First-principles data

Formula & Space group & System & Theory & Result \\
\hline
Cd2Hg2ZnS5 & Cm & (010) surface, 6.1 Å film & HSE & average nearest-neighbor distance 2.416 Å; extent of the slab's atomic coordinates along the surface normal 4.486 Å; shortest interatomic distance 2.270 Å \\
Zr$_{2}$CoS$_{4}$ & Cm & (010) surface plane, 8.9 Å film & GGA-PBEsol & average nearest-neighbor distance 2.308 Å; extent of the slab's atomic coordinates along the surface normal 7.678 Å; shortest interatomic distance 2.112 Å \\
VCuAl & - & (001) film, about 8 Å thick, with Au for the outermost Cu & GGA-PBEsol & average nearest-neighbor distance 2.537 Å; distance between the outermost atomic planes 7.222 Å; distance from a substituted site to the nearest host atom in the film 2.595 Å \\
CsMo$_{3}$S$_{3}$ & P6$_{3}$/m & (0001) surface plane, 4.4 Å film & r²SCAN & average nearest-neighbor distance 2.575 Å; extent of the slab's atomic coordinates along the surface normal 2.153 Å; shortest interatomic distance 2.421 Å \\
YCuSi & P-6m2 & (11-20) surface plane, 8.1 Å film & r²SCAN & average nearest-neighbor distance 2.503 Å; extent of the slab's atomic coordinates along the surface normal 5.976 Å; shortest interatomic distance 2.275 Å \\
Sc$_{3}$Zr & P4/mmm & (110) surface plane, 4.5 Å film & r²SCAN & average nearest-neighbor distance 2.992 Å; extent of the slab's atomic coordinates along the surface normal 2.127 Å; shortest interatomic distance 2.975 Å \\
ZrCd & P4/nmm & (100) surface plane, 9.2 Å film & r²SCAN & average nearest-neighbor distance 2.980 Å; extent of the slab's atomic coordinates along the surface normal 7.630 Å; shortest interatomic distance 2.884 Å \\
SrCaGe & P-62m & (10-10) surface, 13.9 Å film & r²SCAN & average nearest-neighbor distance 3.085 Å; extent of the slab's atomic coordinates along the surface normal 13.43 Å; shortest interatomic distance 2.892 Å \\